* Al6NbTi (C2/m, #12): PBEsol cell volume per atom 16 A^3/atom
* SbS (P-3m1), +0.5% biaxial strain in the (0001) plane: LDA cell volume per atom 24 A^3/atom
* Al4BaPbSe4Te4 (C222, #21): SCAN cell volume per atom 31 A^3/atom
* In2O6PtSn (R3, #146): HSE12 average DOS within approximately ±0.2 eV of the Fermi level 0.236 states/eV per atom
* PtSbSr (P6_3/mmc, #194): PBEsol+SOC average DOS within approximately ±0.2 eV of the Fermi level 0.796 states/eV per atom
* Br4Ge (C2/c, #15), at 8 GPa: revTPSS theoretical energy gap 2.6 eV
* GeBiS (C2/m), on the lattice of GeSbS: rev-vdW-DF2 average DOS within approximately ±0.2 eV of the Fermi level 0.178 states/eV per atom
* Al8IrNiPt4 (P2/m, #10): optPBE-vdW average DOS within approximately ±0.4 eV of the Fermi level 0.268 states/eV per atom